DFT results

Al1 N1 Y3 (Pm-3m) was studied in PBEsol, where its computed bandgap equals 0.00 eV.